Simulation summary

| Crystal | Case | Theory | Remark | Vertical emission energy for recombination of a conduction band electron with the defect in charge state +4 [eV] | Vertical excitation energy from the defect level to the CBM, initial charge state +3 [eV] |
|---|---|---|---|---|---|
| monoclinic HfO$_{2}$ | point defect Se$_{\mathrm{O}}$, on the O site with 3 Hf neighbours at a mean 2.08 Å, net spin 0 μB at charge +4 and 1 μB at charge +3, in a metastable form at charge +4 | DD-r2SCAN | it has rearranged away from the named sites; one charge is never the lowest (negative U); such values missed their lab check | 2.44 | 6.36 |